Relaxed structures from a DFT study of interstitial Ni at the Ga core of the Lomer edge dislocation in GaP (F-43m)

They can include metastable forms and reference structures, such as a clean host or a free molecule. Learned potentials proposed many of the starting structures, and made any amorphous part.

The defect in the dipole's cell (Ga280NiP280), relaxed in r2SCAN:
561
Lattice="19.1433 -19.3605 -1.9294 19.1434 19.3605 1.9258 0 0 15.4207" pbc="T T T"
Ga 19.163 -17.303 -0.001
P 17.361 -15.868 -0.002
P 21.175 -15.92 -0.002
Ga 19.65 -11.77 -0.001
Ga 23.482 -11.802 0
Ga 15.905 -11.667 -0.001
Ga 12.145 -11.504 -0.001
P 25.479 -10.451 0.001
P 21.585 -10.385 -0.001
P 10.208 -10.251 -0.001
P 14.076 -10.257 -0.001
P 17.816 -10.333 -0.001
Ga 8.296 -6.41 0
Ga 12.12 -6.409 -0.001
Ga 15.871 -6.306 -0.001
Ga 19.593 -6.22 -0.002
Ga 23.45 -6.209 -0.003
Ga 27.379 -6.129 -0.002
Ga 31.323 -6.13 -0.003
P 10.208 -5.155 -0.001
P 6.461 -5.019 -0.001
P 13.956 -5.02 -0.001
P 17.659 -4.839 -0.001
P 21.47 -4.828 -0.002
P 25.356 -4.772 -0.002
P 33.347 -4.773 -0.002
P 29.351 -4.659 -0.002
Ga 8.998 -1.181 -0.003
Ga 11.421 -1.184 -0.001
Ga 5.315 -0.795 0.002
Ga 15.103 -0.794 0.001
Ga 1.463 -0.715 0.001
Ga 18.954 -0.717 0
Ga 22.836 -0.671 -0.002
Ga 35.867 -0.672 -0.003
Ga 26.785 -0.577 -0.002
Ga 31.919 -0.577 -0.003
P 18.783 -18.648 1.926
Ga 21.39 -14.553 1.926
Ga 17.579 -14.507 1.926
P 23.399 -13.201 1.926
P 19.538 -13.138 1.926
P 15.834 -12.992 1.926
Ga 10.208 -8.96 1.927
Ga 14.067 -8.964 1.926
Ga 17.821 -8.994 1.927
Ga 21.594 -8.996 1.926
Ga 25.478 -9.021 1.927
P 8.274 -7.7 1.927
P 12.141 -7.7 1.927
P 15.945 -7.621 1.927
P 19.688 -7.588 1.926
P 23.527 -7.61 1.927
P 27.418 -7.569 1.924
Ga 10.207 -3.876 1.927
Ga 6.578 -3.711 1.927
Ga 13.839 -3.712 1.927
Ga 17.469 -3.483 1.927
Ga 21.288 -3.453 1.926
Ga 25.225 -3.374 1.926
Ga 33.477 -3.376 1.926
Ga 29.351 -3.228 1.925
P 8.452 -2.421 1.925
P 11.964 -2.424 1.927
P 4.914 -2.13 1.93
P 15.502 -2.129 1.928
P 19.289 -2.066 1.927
P 23.148 -2.034 1.926
P 35.555 -2.034 1.925
P 27.154 -1.93 1.926
P 31.549 -1.93 1.925
Ga 7.84 1.828 1.931
Ga 12.582 1.829 1.92
Ga 3.874 2.01 1.929
Ga 16.541 2.011 1.925
Ga 20.396 2.058 1.926
Ga 24.179 2.118 1.926
Ga 34.524 2.119 1.924
Ga 27.703 2.574 1.925
Ga 31.002 2.575 1.925
P 10.197 2.968 1.948
P 5.974 3.328 1.93
P 14.441 3.333 1.921
P 18.385 3.44 1.926
P 22.199 3.492 1.926
P 25.761 3.771 1.925
P 32.943 3.773 1.925
P 29.352 4.121 1.925
Ga 8.247 7.422 1.938
Ga 12.129 7.394 1.898
Ga 16.069 7.554 1.923
Ga 19.907 7.589 1.925
Ga 23.653 7.692 1.925
Ga 27.414 7.857 1.925
P 10.198 8.873 1.918
P 14.061 8.891 1.916
P 17.969 8.972 1.926
P 21.741 9.026 1.926
P 25.483 9.103 1.926
Ga 19.967 13.14 1.927
Ga 23.689 13.054 1.926
Ga 16.114 13.155 1.93
P 18.092 14.536 1.928
P 21.901 14.521 1.926
P 12.165 5.961 3.845
Ga 14.073 10.323 3.848
Ga 19.165 -17.302 3.853
P 17.362 -15.867 3.853
P 21.179 -15.92 3.853
Ga 19.652 -11.77 3.853
Ga 23.488 -11.804 3.853
Ga 15.906 -11.667 3.854
Ga 12.145 -11.504 3.854
P 25.487 -10.456 3.853
P 21.589 -10.387 3.853
P 10.207 -10.251 3.854
P 14.076 -10.258 3.854
P 17.818 -10.334 3.854
Ga 8.296 -6.41 3.855
Ga 12.119 -6.409 3.854
Ga 15.87 -6.306 3.854
Ga 19.592 -6.22 3.854
Ga 23.448 -6.206 3.853
Ga 27.38 -6.132 3.853
Ga 31.323 -6.135 3.852
P 10.207 -5.155 3.854
P 6.46 -5.019 3.854
P 13.955 -5.019 3.855
P 17.658 -4.839 3.854
P 21.468 -4.826 3.853
P 25.357 -4.774 3.853
P 33.345 -4.776 3.852
P 29.352 -4.662 3.852
Ga 8.997 -1.184 3.854
Ga 11.419 -1.183 3.853
Ga 5.318 -0.791 3.856
Ga 15.096 -0.789 3.853
Ga 1.465 -0.714 3.856
Ga 18.95 -0.715 3.854
Ga 22.834 -0.671 3.853
Ga 35.868 -0.671 3.852
Ga 26.784 -0.577 3.853
Ga 31.919 -0.576 3.852
P 7.418 0.513 3.857
P 12.994 0.518 3.854
P 3.513 0.665 3.856
P 16.901 0.666 3.854
P 20.775 0.712 3.854
P 24.66 0.784 3.854
P 34.043 0.785 3.852
P 28.232 1.293 3.853
P 30.472 1.294 3.853
Ga 10.202 4.451 3.861
Ga 6.143 4.714 3.857
Ga 14.268 4.712 3.851
Ga 18.166 4.807 3.853
Ga 21.978 4.853 3.853
Ga 25.661 5.094 3.853
Ga 33.041 5.095 3.852
Ga 29.351 5.368 3.852
P 8.24 5.968 3.857
P 16.155 6.158 3.853
P 20.019 6.222 3.853
P 23.724 6.367 3.853
P 27.419 6.574 3.853
P 31.283 6.574 3.852
Ga 10.208 10.317 3.852
Ga 17.962 10.361 3.854
Ga 21.737 10.366 3.853
Ga 25.492 10.396 3.853
P 16.026 11.742 3.852
P 23.613 11.738 3.853
P 12.141 11.789 3.852
P 19.869 11.77 3.854
Ga 18.272 15.908 3.856
Ga 22.09 15.877 3.855
P 20.271 17.296 3.855
P 18.783 -18.649 5.78
Ga 21.39 -14.553 5.78
Ga 17.579 -14.507 5.781
P 23.399 -13.201 5.78
P 19.538 -13.138 5.781
P 15.834 -12.992 5.781
Ga 10.207 -8.96 5.782
Ga 14.066 -8.964 5.781
Ga 17.821 -8.994 5.781
Ga 21.594 -8.996 5.78
Ga 25.478 -9.022 5.778
P 8.274 -7.7 5.782
P 12.141 -7.7 5.781
P 15.945 -7.622 5.781
P 19.688 -7.589 5.78
P 23.527 -7.611 5.779
P 27.418 -7.569 5.781
Ga 10.208 -3.875 5.782
Ga 6.578 -3.712 5.782
Ga 13.837 -3.711 5.782
Ga 17.467 -3.481 5.781
Ga 21.287 -3.452 5.781
Ga 25.224 -3.374 5.78
Ga 33.477 -3.376 5.779
Ga 29.351 -3.228 5.779
P 8.452 -2.423 5.782
P 11.964 -2.421 5.782
P 4.915 -2.129 5.782
P 15.499 -2.126 5.781
P 19.287 -2.065 5.781
P 23.147 -2.034 5.78
P 35.555 -2.034 5.779
P 27.154 -1.93 5.78
P 31.549 -1.93 5.779
Ga 7.853 1.832 5.782
Ga 12.56 1.834 5.782
Ga 3.879 2.012 5.783
Ga 16.534 2.013 5.781
Ga 20.392 2.059 5.781
Ga 24.177 2.118 5.781
Ga 34.525 2.119 5.779
Ga 27.702 2.574 5.78
Ga 31.002 2.576 5.78
P 10.202 2.98 5.782
P 5.982 3.329 5.782
P 14.429 3.331 5.782
P 18.378 3.441 5.781
P 22.196 3.492 5.781
P 25.759 3.771 5.78
P 32.943 3.773 5.78
P 29.351 4.121 5.78
Ga 8.263 7.415 5.782
Ga 12.148 7.408 5.782
Ga 16.068 7.552 5.781
Ga 19.905 7.589 5.781
Ga 23.652 7.692 5.78
Ga 27.413 7.856 5.78
P 10.207 8.874 5.782
P 14.066 8.897 5.782
P 17.967 8.971 5.781
P 21.74 9.026 5.781
P 25.482 9.102 5.78
Ga 16.106 13.145 5.782
Ga 19.965 13.139 5.781
Ga 23.688 13.054 5.78
P 18.087 14.53 5.781
P 21.899 14.52 5.782
Ga 19.163 -17.303 7.708
P 17.361 -15.868 7.708
P 21.175 -15.921 7.708
Ga 19.65 -11.77 7.708
Ga 23.482 -11.803 7.705
Ga 15.905 -11.667 7.709
Ga 12.145 -11.504 7.709
P 25.479 -10.451 7.704
P 21.586 -10.385 7.707
P 10.208 -10.251 7.709
P 14.075 -10.257 7.709
P 17.816 -10.334 7.709
Ga 8.297 -6.41 7.709
Ga 12.119 -6.409 7.709
Ga 15.871 -6.306 7.709
Ga 19.592 -6.221 7.708
Ga 23.45 -6.209 7.708
Ga 27.379 -6.129 7.707
Ga 31.323 -6.13 7.707
P 10.208 -5.155 7.709
P 6.461 -5.019 7.709
P 13.955 -5.02 7.709
P 17.659 -4.84 7.707
P 21.47 -4.828 7.708
P 25.356 -4.772 7.707
P 33.347 -4.773 7.706
P 29.351 -4.66 7.707
Ga 8.996 -1.184 7.71
Ga 11.419 -1.183 7.711
Ga 5.318 -0.792 7.709
Ga 15.095 -0.789 7.709
Ga 1.464 -0.715 7.709
Ga 18.95 -0.715 7.708
Ga 22.834 -0.671 7.708
Ga 35.868 -0.671 7.706
Ga 26.784 -0.577 7.707
Ga 31.919 -0.577 7.707
P 7.418 0.513 7.707
P 12.994 0.518 7.709
P 3.513 0.664 7.709
P 16.901 0.667 7.708
P 20.775 0.712 7.708
P 24.66 0.784 7.708
P 34.043 0.785 7.706
P 28.232 1.293 7.707
P 30.472 1.294 7.707
Ga 10.202 4.451 7.703
Ga 6.143 4.714 7.708
Ga 14.268 4.712 7.712
Ga 18.166 4.807 7.71
Ga 21.978 4.853 7.709
Ga 25.661 5.094 7.708
Ga 33.041 5.095 7.707
Ga 29.351 5.368 7.708
P 8.24 5.968 7.707
P 12.165 5.961 7.719
P 16.155 6.158 7.711
P 20.019 6.222 7.709
P 23.724 6.367 7.708
P 27.419 6.574 7.708
P 31.283 6.574 7.707
Ga 10.208 10.317 7.712
Ga 14.073 10.323 7.715
Ga 17.962 10.361 7.709
Ga 21.737 10.366 7.708
Ga 25.492 10.396 7.708
P 16.026 11.742 7.711
P 23.613 11.738 7.708
P 12.141 11.789 7.711
P 19.869 11.77 7.708
Ga 18.272 15.908 7.707
Ga 22.091 15.877 7.708
P 20.271 17.296 7.707
P 18.782 -18.649 9.636
Ga 21.38 -14.553 9.635
Ga 17.576 -14.507 9.636
P 23.381 -13.197 9.634
P 19.532 -13.137 9.636
P 15.832 -12.992 9.637
Ga 10.209 -8.96 9.637
Ga 14.067 -8.964 9.636
Ga 17.821 -8.994 9.636
Ga 21.595 -8.997 9.636
Ga 25.483 -9.028 9.638
Ga 29.348 -9.033 9.638
P 8.275 -7.7 9.637
P 12.142 -7.699 9.637
P 15.946 -7.622 9.636
P 19.689 -7.589 9.636
P 23.53 -7.614 9.636
P 27.415 -7.564 9.635
Ga 10.207 -3.876 9.637
Ga 6.579 -3.711 9.637
Ga 13.839 -3.712 9.637
Ga 17.469 -3.484 9.635
Ga 21.288 -3.453 9.635
Ga 25.225 -3.374 9.635
Ga 33.478 -3.375 9.634
Ga 29.351 -3.227 9.635
P 8.452 -2.422 9.638
P 11.964 -2.424 9.637
P 4.914 -2.13 9.635
P 15.502 -2.13 9.634
P 19.289 -2.066 9.635
P 23.147 -2.034 9.635
P 35.555 -2.034 9.634
P 27.154 -1.93 9.635
P 31.549 -1.929 9.635
Ga 7.841 1.828 9.633
Ga 12.582 1.829 9.643
Ga 3.874 2.01 9.636
Ga 16.541 2.011 9.638
Ga 20.396 2.058 9.636
Ga 24.179 2.118 9.636
Ga 34.524 2.118 9.634
Ga 27.703 2.574 9.635
Ga 31.002 2.575 9.635
P 10.197 2.968 9.616
P 5.974 3.328 9.634
P 14.441 3.333 9.642
P 18.385 3.44 9.637
P 22.199 3.492 9.636
P 25.761 3.771 9.635
P 32.943 3.773 9.635
P 29.352 4.121 9.635
Ga 8.247 7.421 9.626
Ga 16.069 7.554 9.639
Ga 19.907 7.59 9.636
Ga 23.653 7.692 9.636
Ga 27.414 7.856 9.635
P 10.198 8.873 9.646
P 14.061 8.891 9.647
P 17.968 8.972 9.637
P 21.742 9.026 9.635
P 25.483 9.103 9.635
Ga 19.967 13.14 9.635
Ga 23.689 13.054 9.635
Ga 16.114 13.155 9.633
P 18.092 14.536 9.634
P 21.901 14.521 9.635
Ga 12.129 7.394 9.665
Ga 10.082 4.398 11.513
P 8.197 5.973 11.542
Ga 19.16 -17.303 11.564
P 17.359 -15.868 11.564
P 21.17 -15.92 11.563
Ga 19.652 -11.77 11.564
Ga 23.488 -11.803 11.563
Ga 15.906 -11.667 11.564
Ga 12.146 -11.504 11.564
P 25.498 -10.466 11.563
P 21.589 -10.386 11.563
P 10.209 -10.25 11.565
P 14.077 -10.257 11.564
P 17.818 -10.333 11.564
Ga 8.296 -6.41 11.565
Ga 12.12 -6.409 11.564
Ga 15.871 -6.306 11.564
Ga 19.593 -6.22 11.563
Ga 23.449 -6.209 11.563
Ga 27.378 -6.127 11.563
Ga 31.324 -6.129 11.563
P 10.208 -5.155 11.565
P 6.461 -5.019 11.565
P 13.956 -5.02 11.565
P 17.659 -4.839 11.563
P 21.47 -4.828 11.563
P 25.355 -4.772 11.563
P 33.347 -4.772 11.563
P 29.352 -4.659 11.563
Ga 8.998 -1.181 11.566
Ga 11.422 -1.184 11.565
Ga 5.315 -0.795 11.563
Ga 15.104 -0.794 11.562
Ga 1.464 -0.715 11.565
Ga 18.954 -0.717 11.562
Ga 22.836 -0.671 11.563
Ga 35.868 -0.671 11.562
Ga 26.785 -0.577 11.563
Ga 31.919 -0.577 11.562
P 7.412 0.511 11.561
P 13.006 0.506 11.563
P 3.511 0.664 11.565
P 16.91 0.661 11.562
P 20.779 0.711 11.563
P 24.662 0.784 11.563
P 34.043 0.785 11.562
P 28.233 1.293 11.563
P 30.473 1.294 11.563
Ga 6.115 4.718 11.556
Ga 14.304 4.715 11.576
Ga 18.184 4.806 11.566
Ga 21.987 4.852 11.564
Ga 25.665 5.093 11.563
Ga 33.04 5.094 11.563
Ga 29.353 5.368 11.563
P 12.222 5.963 11.635
P 16.184 6.161 11.567
P 20.032 6.223 11.564
P 23.73 6.368 11.563
P 27.421 6.574 11.563
P 31.283 6.575 11.563
Ga 14.089 10.347 11.558
Ga 17.967 10.365 11.563
Ga 21.74 10.367 11.563
Ga 25.493 10.396 11.563
P 23.615 11.739 11.563
P 12.143 11.794 11.564
P 16.039 11.757 11.56
P 19.873 11.772 11.563
Ga 18.273 15.909 11.563
Ga 22.091 15.877 11.563
P 20.271 17.296 11.563
P 18.782 -18.649 13.492
Ga 21.38 -14.553 13.492
Ga 17.576 -14.507 13.491
P 23.381 -13.196 13.492
P 19.532 -13.137 13.491
P 15.832 -12.992 13.492
Ga 10.209 -8.96 13.492
Ga 14.067 -8.964 13.492
Ga 17.821 -8.994 13.492
Ga 21.595 -8.997 13.491
Ga 25.483 -9.028 13.488
Ga 29.348 -9.033 13.488
P 8.275 -7.7 13.493
P 12.142 -7.699 13.492
P 15.946 -7.621 13.492
P 19.689 -7.589 13.491
P 23.53 -7.614 13.49
P 27.415 -7.564 13.491
Ga 10.208 -3.876 13.492
Ga 6.578 -3.711 13.492
Ga 13.839 -3.711 13.492
Ga 17.469 -3.483 13.491
Ga 21.288 -3.453 13.491
Ga 25.225 -3.374 13.491
Ga 33.478 -3.375 13.491
Ga 29.351 -3.227 13.491
P 8.452 -2.422 13.492
P 11.964 -2.424 13.492
P 4.915 -2.129 13.493
P 15.503 -2.129 13.492
P 19.29 -2.066 13.491
P 23.148 -2.034 13.491
P 35.555 -2.034 13.49
P 27.154 -1.93 13.491
P 31.549 -1.929 13.49
Ga 7.802 1.827 13.492
Ga 12.578 1.818 13.492
Ga 3.868 2.01 13.493
Ga 16.55 2.005 13.491
Ga 20.401 2.056 13.491
Ga 24.182 2.117 13.491
Ga 34.523 2.118 13.49
Ga 27.704 2.574 13.49
Ga 31.002 2.575 13.49
P 10.21 2.873 13.492
P 5.96 3.342 13.492
P 14.457 3.314 13.492
P 18.393 3.436 13.492
P 22.203 3.491 13.491
P 25.763 3.771 13.491
P 32.943 3.773 13.49
P 29.353 4.121 13.49
Ni 11.26 4.859 13.493
Ga 8.278 7.394 13.492
Ga 12.194 7.487 13.492
Ga 16.088 7.559 13.492
Ga 19.915 7.591 13.491
Ga 23.657 7.692 13.491
Ga 27.416 7.857 13.491
P 10.211 8.884 13.492
P 14.111 8.943 13.492
P 17.982 8.978 13.492
P 21.748 9.028 13.491
P 25.486 9.103 13.491
Ga 19.968 13.14 13.491
Ga 23.689 13.054 13.491
Ga 16.113 13.155 13.492
P 18.092 14.536 13.492
P 21.901 14.521 13.491
P 12.223 5.964 15.349
P 7.412 0.511 15.424
P 13.006 0.507 15.42
P 3.511 0.664 15.422
P 16.91 0.661 15.42
P 20.779 0.711 15.419
P 24.662 0.784 15.419
P 34.043 0.785 15.418
P 28.233 1.293 15.418
P 30.473 1.294 15.418
Ga 6.114 4.718 15.429
Ga 14.304 4.715 15.408
Ga 18.184 4.806 15.417
Ga 21.987 4.852 15.419
Ga 25.665 5.093 15.418
Ga 33.04 5.095 15.418
Ga 29.353 5.368 15.418
P 8.197 5.973 15.442
P 16.184 6.161 15.417
P 20.032 6.223 15.419
P 23.73 6.368 15.418
P 27.421 6.574 15.418
P 31.283 6.575 15.418
Ga 14.089 10.347 15.426
Ga 17.967 10.365 15.421
Ga 21.74 10.367 15.419
Ga 25.493 10.396 15.419
P 23.615 11.739 15.419
P 12.143 11.795 15.42
P 16.039 11.757 15.424
P 19.873 11.773 15.42
Ga 18.273 15.909 15.42
Ga 22.091 15.877 15.419
P 20.271 17.296 15.419
Ga 10.081 4.397 15.472
